{"compound": "Zr₂WAg", "space_group": "P4/mmm, #123", "method": "HSE06 hybrid DFT", "computed energy band gap [eV]": 0.0}
{"compound": "Pt10FeNi", "space_group": "P2/m", "method": "DFT (PBEsol)", "remark": "not the ground state", "computed energy band gap [eV]": 0.0}
{"compound": "Pt₂Al₃", "space_group": "P3̄m1, #164", "system": "[0001], [11̄00] shear strain component = +1.5%", "method": "HSE03", "computed energy band gap [eV]": 0.0}
{"compound": "TaPb2", "space_group": "P6222", "method": "DFT (PBEsol)", "computed energy band gap [eV]": 0.0}
{"compound": "Cr₄AgHgSe₈", "space_group": "F4̄3m, #216", "system": "collinear uudd ordering", "method": "HSE06 hybrid DFT", "computed energy band gap [eV]": 0.0}
{"compound": "SnSi₅N₈", "space_group": "Pm, #6", "system": "[010], [001] shear strain component = +4.5%", "method": "HSE06 hybrid DFT", "computed energy band gap [eV]": 4.6}
{"compound": "Sr₂NbN₃", "space_group": "C2/c, #15", "system": "(001) biaxial strain, ε∥ = +2%, ε⊥ = 0", "method": "M08-HX", "remark": "doubtful: the step to a band edge, which was taken from another method's bands, may not hold here", "computed energy band gap [eV]": 5.7}
{"compound": "SrSnV₂O₈", "space_group": "P3̄m1, #164", "method": "HSE06 hybrid DFT", "remark": "doubtful: the cell's symmetry or starting geometry may have kept it from a lower structure", "computed energy band gap [eV]": 4.8}